We ran r2SCAN+rVV10 on inverse spinel MgFe2O4 in Imma (remark: the highest of several in any direction; with HSE06's ε∞) and found that its ν_LO(Γ) is 750 cm-1.
We ran HSEsol on ilmenite-type MgTiO3 (remark: the highest of several in any direction) and found that its ν_LO(Γ) is 841 cm-1.
When WOCl4 in I4 is calculated with r2SCANh (remark: the highest of several in any direction), the ν_LO(Γ) is 951 cm-1.
We ran r2SCAN+rVV10 on anosovite-type Ta3N5 (remark: the highest of several in any direction) and found that its ν_LO(Γ) is 962 cm-1.